Simulation summary

When trigonal RhPdBi₂ [P3̄m1] is calculated with r²SCAN, the ΔEf is -0.23 eV atom⁻¹.
We ran r2SCAN+rVV10 on TaSiSe [P4/nmm] and found that its ΔEf is -0.64 eV atom⁻¹.